First-principles data

Compound & Symmetry & Case & Functional & Remark & Result \\
\hline
gaseous CF2BrCF2Br & - & name: 1,2-dibromotetrafluoroethane & binary-encounter-Bethe (BEB) theory on Hartree-Fock orbitals with an ωB97M-V threshold & not checked against measurements & total electron impact ionisation cross-section at 12 eV 0.0775 Å²; total electron impact ionisation cross-section at 15 eV 1.24 Å²; total electron impact ionisation cross-section at 20 eV 3.46 Å²; total electron impact ionisation cross-section at 30 eV 7.41 Å²; total electron impact ionisation cross-section at 50 eV 11.4 Å²; total electron impact ionisation cross-section at 70 eV 12.8 Å² \\
gas-phase negative ion formation via e⁻ + CrO2Cl(NH2) → CrO2(NH2) + Cl⁻ & - & - & ωB97M-V//ωB97X-D3(BJ) & not checked against measurements; unsure, as CCSD(T) disagrees; the double hybrid and the other functionals disagree & thermodynamic energy threshold E_thr at 0 K -0.71 eV \\
alpha-quartz SiO2 & P3221, trigonal & Si-site B, minimum-energy configuration at every charge state & DD-r2SCAN & not checked against measurements & acceptor ionization energy (0/−) 3.80 eV; pressure dependence of the (0/-1) level above E_V, d(E_T − E_V)/dP -51 meV/GPa; pressure coefficient of E_C − ε(0/-1) 180 meV/GPa \\
GaSb & F-43m, cubic & hexagonal stacking inclusion, four layers thick, on (111), for the two interfaces together & HSE06 on r2SCAN geometries & not checked against measurements & fault energy per unit area 88.6 mJ/m² \\
bare C54-TiSi2(001) & - & (1,3-cyclohexadiene)(p-cymene)ruthenium adsorbed, 1.57 nm² cell & transition-state theory on r2SCAN+rVV10 & not checked against measurements; the adsorbed molecule has a nearly broken bond; the slab has a lower form & Arrhenius parameter E_a of molecular desorption at 250 °C 3.03 eV; log10 A (s⁻¹), molecular desorption, 250 °C 19.7; log10(k_des/s⁻¹) for molecular desorption at 150 °C -16.4; log10(k_des/s⁻¹) for molecular desorption at 250 °C -9.5; log10(k_des/s⁻¹) for molecular desorption at 350 °C -4.8; log10(k_des/s⁻¹) for molecular desorption at 450 °C -1.5 \\
orthorhombic antipolar HfO2 (space group No. 61, Pbca) containing tellurium on 3.12% of its cation sites & - & zero stress, one Hf31TeO64 special quasirandom structure (SQS) & r²SCAN & not checked against measurements & pseudocubic short-axis length 5.017 Å; intermediate pseudocubic lattice parameter 5.073 Å; largest of the three pseudocubic cell lengths 5.238 Å \\
clean (110) facet of rutile-structured TiO2 & - & reaction Ti* + TaCl5(g) → [1 Ta in Ti's place, with 1 Cl adsorbed]* + TiCl4(g) at a top Ti atom (originally bonded to 5 O), simulation cell with a 1.15 nm² cross-section parallel to the surface & RPBE//r2SCAN+rVV10 & not checked against measurements; sensitive to the slab's thickness & reaction energy of the conversion -0.53 eV \\
β-Ga2O3 (C2/m) with Cl on 1.67% of the O sites (9.5×10²⁰ cm⁻³) & - & periodic array of neutral dopants, site beside 3 Ga (1 of them tetrahedral), at the undoped r2SCAN lattice, no spin-orbit coupling & TASK on r2SCAN geometries & the same calculation in HSE06 missed its lab check & computed dopant-induced band-gap change ΔE_g between host-derived band edges -0.030 eV \\
AlLi & Fd-3m, cubic & aluminum-on-lithium-site plus lithium monovacancy pair & PBEsol & the same calculation in r2SCAN missed its lab check on diffusion in compounds & migration energy ΔE_m 0.18 eV \\
gallium silicate model compound Si(OH)3-OGa(OH)2(H2O) undergoing neutral Si–O hydrolysis in aqueous medium & - & associative route in pure H₂O, 3 explicit waters in addition to the reactants & r2SCAN-D4/SMD//B3LYP-D4 & this method missed its lab check; the metal has fewer neighbors than in many solids, so may react far more easily than its film; the metal may hold too few waters; forms with a further bridge, which can be much lower, were left out & maximum Gibbs energy rise from the reactants or any minimum to a later transition state at 25 °C 74.3 kJ mol⁻¹; log10 of the Eyring rate constant per bond (s⁻¹) in pure water at 25 °C -0.2 \\
amorphous In-Ga-Zn oxide (In:Ga:Zn = 3:1:1) & - & O atom (bonded to 1 In and 2 Ga; 3.15 Å from the defect) at interstitial H (charge -1; as a hydroxyl; nearest metals In at 2.6 Å, In at 2.6 Å, In at 3.2 Å, Ga at 3.3 Å and Zn at 3.7 Å) & r²SCAN & not checked against measurements; a learned potential made the glass; metals trap two of the electrons, and in HSE06 such forms are almost never as stable as charge +1; without the cell's charged background, about 0.2 eV higher per unit of positive charge; with the core hole its sign may differ & O 1s binding energy shift in the initial-state approximation, relative to the O mean in the pristine film 0.13 eV; ΔE_B(O 1s, initial state) with respect to the same site in the defect-free cell -0.06 eV \\
ZnO(0001) (wurtzite, hydroxylated, 5.6 bridging OH/nm²) & - & surface Zn atom (bonded to 4 O; 1.2 Å below the adsorbate-free surface's top heavy atom; one of 3 alike) beside reacted SiCl4 (split into Cl3Si (on O) and Cl (on Zn)), surface concentration Γ = 0.92 nm⁻² & PBEsol ΔSCF on r2SCAN+rVV10 geometries & its lab check passed, but had no case like this; the slab has an unscreened polarization field; the slab's own field lowers the top's lines by roughly 0.2 eV against the substrate's; its calibration, in a metal, may not carry over; other products may be lower & BE(Zn 2p3/2) relative to E_vac of the surface prior to adsorption (single-line experimental calibration) 1024.55 eV \\